Q: What does r2SCAN give for InB3NP3 in Pm, #6 (at 9 GPa) (remark: doubtful)?
A: The optical constant n at 589 nm is 3.001 and the k at 589 nm is 1.579.

Task: estimate the PBEsol result for In4Cr2Ca in I4/mmm, #139 (remark: not the ground state).
Answer: calculated bandgap energy 0.0 eV